crystal & space group & case & theory & result \\
\hline
MgV₂O₅ & Cmcm & - & r2SCAN+rVV10 & largest local moment 0.68 μB; magnetisation μ0M 0.00 T; E(lowest non-FM order) − E(FM) -4 meV per magnetic atom \\
Sr₂LaGaO₅ & Fmmm & - & HSE06 & formation energy per atom -2.8 eV atom⁻¹ \\
YMoF6 & R-3 & - & harmonic phonons (r2SCAN+U, with PBEsol+U's Born charges) & lowest optical phonon frequency at Γ from r2SCAN+U (negative if imaginary) 62 1/cm; highest Γ-point phonon frequency without LO-TO splitting (r2SCAN+U) 617 1/cm; minimum phonon frequency over cell-doubling q-points calculated with r2SCAN+U (negative values indicate imaginary modes) 47 1/cm; largest imaginary phonon frequency (r2SCAN+U, reported as negative, 0 if none) 0 1/cm; phonon ω_max (r2SCAN+U) 617 1/cm; centroid of the r2SCAN+U phonon DOS 256 1/cm \\
CsI3 & Pnma & (011) surface & r2SCAN+rVV10 & surface energy per unit area 0.2 J m-2 \\
Fe₂MoAl & Fm-3m & (1 1 0) surface & r²SCAN & E_ads(O) from r2SCAN -1.233 eV \\
LuAlO₃ & Pnma & interstitial sulfur atom & the study of a defect (r2SCAN, against HSE06's band edges) & defect formation energy at mid-gap under the most favorable growth conditions 7.81 eV; interstitial formation energy at mid-gap (elemental reference) 7.65 eV \\
MgBe2Se3 & Cmc21 & - & HSE06 & calculated smallest direct band-gap energy Eg,dir 4.47 eV; calculated energy gap including spin-orbit interaction 4.23 eV \\
Zn₈Te₇S & F-43m & (1 1 0) surface & r²SCAN & surface energy per unit area 0.3 J m-2 \\